Calculated properties

We ran LDA on SiGe (Pmma) (-3% biaxial strain in the (100) plane) and found that its calculated band gap is 0.0 eV. Experiment gives Si0.5Ge0.5 (alloy, amorphous) an optical gap of 1.43 eV (film, hydrogenated a-Si,Ge:H, about 50 at.% Ge, magnetron sputtered, Tauc plot). When HfGeSiO6 (P2) is calculated with SevenNet-l3i5 (machine-learned potential), the lowest zone-centre optic mode frequency (negative when imaginary) is -80.82 cm⁻¹. We ran PET-OMAD-S (machine-learned potential) on CdTiAs2 (cadmium titanium arsenide) (R3m) and found that its lowest zone-centre optic mode frequency (negative when imaginary) is 55.90 cm⁻¹. When Na4SrSe2F2 (P4/mmm) is calculated with PET-MAD-S 1.6+D3(BJ) (machine-learned potential) (remark: without LO-TO splitting), the highest-frequency Γ mode without LO–TO splitting is 288 cm⁻¹.